Calculations on a substitutional Pd impurity in 2H-silver (1 in 36) with hybrid DFT (HSE06) (remark: doubtful) yield a substitution energy of -0.32 eV.
With DFT (PBEsol), we obtain for Sb on the As site (5-fold site) in ordered Hf0.5Zr0.5GeAs [P4mm] (1 in 8) a substitution energy of 0.67 eV.